[DD-r²SCAN] low quartz (silica), P–P complex (P_Si–P_Si), N↑ − N↓ equivalent to 0 μB at q = +2 and 1 μB at q = +1 (remark: one charge is never the lowest (negative U); the pair isn't bound at some charges; one vibration describes it poorly; such values missed their lab check): mean number of phonons emitted (Huang–Rhys factor) on relaxing in charge state +2 from the charge +1 geometry = 100, effective phonon energy ħΩ in charge state +2, along the +2/+1 configuration coordinate = 38 meV, effective phonon energy ħΩ in charge state +1, along the +2/+1 configuration coordinate = 36 meV, full width at half maximum of the emission band at 0 K for hole capture at charge +1 = 0.81 eV